r2SCAN on r2SCAN+rVV10 geometries predicts that a surface Zr atom (bonded to 6 O, and to N of the adsorbate; 1.4 Å below the adsorbate-free surface's top heavy atom) beside intact adsorbed Zr(NMe2)4 on OH-terminated m-ZrO2(-111) (4.5 bridging OH nm⁻²) (surface concentration Γ = 0.75 nm⁻²) (remark: a bond of the surface opens) has a ground-state Bader charge of Zr of 2.65 e and a net Bader charge of the core-ionized zirconium atom, core-hole charge included of 2.67 e.